First-principles data

tetragonal (P42/nmc) ZrO2 with Y on 3.12% of the cation sites, Sc on 3.12% of the cation sites and compensating vacancies on 1.56% of the O sites, stress-free, one quasi-random Zr30YScO63 cell / DFT-PBEsol (remark: the same calculation in r2SCAN+rVV10 missed its lab check) / total energy difference with respect to the polar Pca2_1 polymorph: 2.1 meV per formula unit
P21/c monoclinic phase of ZrO₂ with Al dopants on 6.25% of cation sites and Ta co-dopants on 6.25%, unstressed, disorder represented by a single Zr₂₈Al₂Ta₂O₆₄ quasirandom cell / r2SCAN+rVV10 (remark: not checked against measurements) / total energy difference with respect to the polar Pca2_1 polymorph: -34.7 meV per formula unit
HfO₂ in the orthorhombic Pbcn structure with 6.25% Mg on the cation sublattice and 3.12% charge-compensating vacancies on the O sublattice, unstressed, disorder represented by a single Hf₃₀Mg₂O₆₂ quasirandom cell / DFT-PBEsol (remark: not checked against measurements) / total energy difference with respect to the polar Pca2_1 polymorph: 88.9 meV per formula unit
non-polar orthorhombic (Pbcn) HfO2 with Y on 6.25% of the cation sites, Ce on 3.12% of the cation sites and compensating vacancies on 1.56% of the O sites, stress-free, one quasi-random Hf29Y2CeO63 cell / DFT-PBEsol (remark: not checked against measurements) / total energy difference with respect to the polar Pca2_1 polymorph: 88.6 meV per formula unit
tetragonal P42/nmc ZrO₂ with Sr substituting 6.25% of the cation sites and charge-compensating vacancies on 3.12% of the O sites, unstressed, disorder represented by a single Zr₃₀Sr₂O₆₂ quasirandom cell / DFT-r2SCAN (remark: the same calculation in r2SCAN+rVV10 missed its lab check) / total energy difference with respect to the polar Pca2_1 polymorph: -7.7 meV per formula unit
tetragonal P42/nmc Hf₀.₅Zr₀.₅O₂ with Ca substituting 6.25% of the cation sites and charge-compensating vacancies on 3.12% of the O sites, unstressed, disorder represented by a single Hf₁₅Zr₁₅Ca₂O₆₂ quasirandom cell / r2SCAN+rVV10 (remark: this method missed its lab check; the tetragonal cell is distorted, and is tetragonal only on average) / total energy difference with respect to the polar Pca2_1 polymorph: -20.3 meV per formula unit
tetragonal P42/nmc ZrO₂ with Mn substituting 9.38% of the cation sites and charge-compensating vacancies on 4.69% of the O sites, unstressed, disorder represented by a single Zr₂₉Mn₃O₆₁ quasirandom cell / DFT (LDA) (remark: the same calculation in r2SCAN+rVV10 missed its lab check; a more distorted form of the stress-free polar phase is lower; an electronic state is unsure) / total energy difference with respect to the polar Pca2_1 polymorph: -48.0 meV per formula unit
HfO₂ in the orthorhombic Pbcn structure with 6.25% Gd on the cation sublattice and 1.56% charge-compensating vacancies on the O sublattice, unstressed, disorder represented by a single Hf₃₀Gd₂O₆₃ quasirandom cell / HSE06 on r2SCAN+rVV10 geometries (remark: not checked against measurements) / total energy difference with respect to the polar Pca2_1 polymorph: 29.5 meV per formula unit
B-doped monoclinic Hf₀.₅Zr₀.₅O₂ (P21/c) with B on 12.5% of cation sites and charge-compensating vacancies on 3.12% of O sites, unstressed, disorder represented by a single Hf₁₄Zr₁₄B₄O₆₂ quasirandom cell / r2SCAN+rVV10 (remark: not checked against measurements) / total energy difference with respect to the polar Pca2_1 polymorph: -53.6 meV per formula unit
non-polar orthorhombic (Pbcn) HfO2 with La on 3.12% of the cation sites, Al on 3.12% of the cation sites and compensating vacancies on 1.56% of the O sites, stress-free, one quasi-random Hf30LaAlO63 cell / DFT-PBEsol (remark: not checked against measurements) / total energy difference with respect to the polar Pca2_1 polymorph: 62.7 meV per formula unit
Sm:HfO₂ in the antipolar Pbca phase, 6.25 cation% Sm, with compensating V_O on 1.56% of O sites, unstressed, disorder represented by a single Hf₃₀Sm₂O₆₃ quasirandom cell / r2SCAN+rVV10 (remark: not checked against measurements) / total energy difference with respect to the polar Pca2_1 polymorph: -14.2 meV per formula unit
titanium-doped tetragonal-phase HfO₂ (P42/nmc), doping level 3.12% of cation sites, unstressed, disorder represented by a single Hf₃₁TiO₆₄ quasirandom cell / DFT-r2SCAN (remark: the same calculation in r2SCAN+rVV10 missed its lab check) / total energy difference with respect to the polar Pca2_1 polymorph: 72.9 meV per formula unit